{"compound": "Ta7C3", "space_group": "P63", "method": "r2SCAN", "modulus of rigidity [GPa]": 100, "Young's modulus E [GPa]": 265}